Calculated properties

4H-silicon carbide, manganese dopant on a carbon site, 4H polytype, quasi-cubic (k) C site, charge +1, 2 unpaired electrons, Mn relaxed off the site, like an interstitial beside a vacancy, no free-carrier scattering, averaged over directions by PBEsol (partly with r2SCAN force constants) + T-matrix and Boltzmann transport (remark: the same calculation in r2SCAN missed its lab check on dopants that give free carriers; the defect's scattering is probably a little low; leaves out scattering by the defect's spin or reorientation; from a small supercell, whose images affect the defect strongly) → critical defect concentration for a 10% drop in κ<sub>L</sub> at room temperature 1.4e+18 cm^-3, critical defect concentration for a 50% drop in κ<sub>L</sub> at room temperature 3e+19 cm^-3